| crystal | system | theory | remark | 15 eV total electron ionisation (EI) cross-section [Å²] | 20 eV total electron ionisation (EI) cross-section [Å²] | 30 eV total electron ionisation (EI) cross-section [Å²] | 50 eV total electron ionisation (EI) cross-section [Å²] | 70 eV total electron ionisation (EI) cross-section [Å²] | 100 eV total electron ionisation (EI) cross-section [Å²] |
|---|---|---|---|---|---|---|---|---|---|
| gaseous POF | name: fluorooxophosphorus | binary-encounter-Bethe (BEB) theory on G0W0 levels//ωB97X-D3(BJ) | not checked against measurements | 0.286 | 1.20 | 2.91 | 4.59 | 5.19 | 5.35 |